DFT results

Task: estimate the LAK on r²SCAN geometries result for an O atom (bonded to 1 Ga and 2 Zn; 3.63 Å from the defect) at an O vacancy (charge +2; the missing O was bonded to 2 Ga and 2 Zn; nearest metals Zn at 2.1 Å, Ga at 2.3 Å, Ga at 2.4 Å, Zn at 2.4 Å and Ga at 2.9 Å) in low-density a-InGaZnO4 model with ρ = 5.53 g·cm⁻³ (remark: such values missed their lab check; a learned potential made the glass).
Answer: ¹⁷O quadrupole coupling constant (C_Q) 5.02 MHz